Simulation summary

amorphous 3:1:2 indium-gallium-zinc oxide, O atom (bonded to 4 In at 2.10 to 2.34 Å), no defects, quench #7 by HSE06 on r²SCAN geometries (remark: such values missed their lab check; a learned potential made the glass) => C_Q(¹⁷O) 1.73 MHz
silicon (Si) (Fd-3m), cleavage along a (111) plane doped with Bi at Si sites, 1.95 Bi atoms/nm² (1 per 4 primitive surface cells), charge-neutral supercell, cleaved between atomic layers 2.36 Å apart by r²SCAN+rVV10 on r²SCAN geometries (remark: not checked against measurements) => change in the work of rigid separation from the pure host value, per bismuth atom -1.74 eV, σ_max of the rigid traction–separation curve (estimated at the r²SCAN peak position) 19.2 GPa, estimated change in peak cohesive stress (σ_max − σ_max,pure)/σ_max,pure at the r2SCAN peak-traction opening -15.5 %
monoclinic ZrO2 (P21/c), Os on Zr's site, net spin 1 μB at charge -1 and 0 μB at charge -2 by DFT-r2SCAN (remark: the host also self-traps holes; such energies were too low in their lab check) => vertical transition energy for radiative hole capture, initial charge state -2 2.62 eV
(011) twin plane in monoclinic HfO2 by DFT-r2SCAN (remark: not checked against measurements; the cut leaves faces that lie above the crystal's plain ones; may depend on the cell's size) => work of separation, W_sep 3.03 J/m^2
fluorine substituting for oxygen in amorphous indium gallium zinc oxide (In:Ga:Zn = 4:2:3), in place of an O atom that had three In nearest neighbors at 2.07, 2.10 and 2.17 Å by HSE06 (relaxed in HSE06) (remark: a learned potential made the glass; not checked against measurements; one site in one model; the ion has left its site, so it's more like an interstitial near a neutral vacancy) => (+/-) transition level below the conduction band -0.80 eV
dissociative electron attachment to gas-phase SeBr yielding Br⁻ and Se by B2GP-PLYP-D3(BJ)//ωB97X-D3(BJ) (remark: not checked against measurements) => E_th (thermochemical, 0 K) -0.99 eV
the reaction MoO2I2* + B* → MoO2I* + BI* on Mo(321) by harmonic transition-state theory on RPBE//rev-vdW-DF2 (remark: only an estimate, as no saddle converged) => log10 of the forward rate coefficient in s⁻¹ per surface site at 200 °C, for unit coverages of the reactants 0.3, log10 of the forward rate coefficient in s⁻¹ per surface site at 300 °C, for unit coverages of the reactants 2.6, log10 of the forward rate coefficient in s⁻¹ per surface site at 400 °C, for unit coverages of the reactants 4.2
initially bare CoSi2(111), ending in a Si-Co-Si trilayer, after adsorbing 0.9 F per nm², 1.10 nm² surface cell by r²SCAN+rVV10 => mean Bader charge of added F bonded to 1 Si -0.88 e, mean length of the F-Si bonds formed by added F with Si coordination number 1 1.607 Å
O vacancy with added NH near the a-Al2O3/a-InGa3Zn2O8 interface, 0.7 Å into the a-Al2O3 from interface 1 by TASK (remark: one site in one model; the glass itself may hold the carrier; includes a wider rearrangement of the stack; the same calculation in HSE06 missed its lab check) => E_t − E_v (+2/0), a-InGa3Zn2O8 0.31 eV
the gas-phase dissociation Ta(CH2Ph)Cl4 → TaCl4 + CH2Ph by r²SCAN-D4//ωB97X-D3(BJ) (remark: not checked against measurements) => bond cleavage energy at 0 K 1.89 eV
the gas-phase reaction PH2(NEt2) → PH + HNEt2 by PBE0-D3(BJ) => imaginary frequency of the transition state (absolute value) 1519 1/cm, transition-state P-H bond length (bond being broken) 1.570 Å, transition-state P-N bond length (bond being broken) 1.900 Å, interatomic distance between nitrogen and hydrogen in the transition state, for the bond that forms 1.319 Å
H interstitial near the nitrided SiO2/4H-SiC interface on the polar faces, interface 1: nitrided SiO2/4H-SiC(0001), Si face, depth into amorphous SiO2: 3.5 Å, bonded neighbors: 1 C (charge +1), 1 Si (charge -1) by TASK (remark: one site in one model; shallow levels aren't counted; its depth differs with its charge) => equilibrium charge state for E_F = E_VBM of 4H-SiC 1 e, thermodynamically stable charge state with the Fermi level at the 4H-SiC CBM -1 e
dried amorphous SiO2, with strained, exposed Si and 1.4 free OH per nm², surface Si atom (bonded to 3 O, and to O of the adsorbate; 1.2 Å below the adsorbate-free surface's top heavy atom) beside reacted iPrOH (split into C3H7O (on Si) and H (on O)), coverage 0.69 per nm² by r²SCAN ΔSCF on r²SCAN+rVV10 geometries (remark: its lab check passed, but had no case like this; one small patch, and a learned potential made the glass; the surface is metastable, as it has a lower form; other products may be lower) => E_B(Si 2p3/2) (adsorbate-free surface E_vac = 0, calibrated to one experimental line) 108.91 eV, XPS chemical shift of Si 2p3/2 from the substrate component 0.10 eV, ΔBE_initial(Si 2p3/2) vs. substrate peak 0.10 eV, Si 2p3/2 core-level shift from the substrate line (final-state part only) 0.00 eV
low-density amorphous structure of InGaZnO4 at 5.24 grams per cubic centimetre, In atom (bonded to 5 O; 3.13 Å from the defect) at an O vacancy holding one H (charge +1; as H on metal; the missing O was bonded to 2 In and 1 Ga; nearest metals In at 2.0 Å, Ga at 2.0 Å, In at 2.1 Å, Ga at 3.0 Å and In at 3.5 Å) by LAK on r²SCAN geometries (remark: such values missed their lab check, which had only other elements; a learned potential made the glass) => ¹¹⁵In quadrupolar coupling constant C_Q -389 MHz
LaNi4Si (Cmmm), r2SCAN-relaxed structure, c < a < b by DFT-r2SCAN => Fermi velocity averaged over the Fermi surface 3.82 ×10⁵ m/s
ligand-exchange equilibrium [CrO3(OH)]⁻ + H2O2 ⇌ [CrO2(O2)(OH)]⁻ + H2O in water, ligand, in any protonation state: peroxide by r²SCAN-D4/SMD//B3LYP-D4 with 12 explicit outer waters (remark: not checked against measurements, and ωB97M-V/SMD's mean absolute error on binding constants is 1.8 log units) => log K value for the reaction at 25 °C 2.4